Computed values

With vdW-DF-cx, we obtain for scacchite (MnCl2) (space group R-3m) a spin magnetic moment μS on the manganese atom of 4.33 μ_B.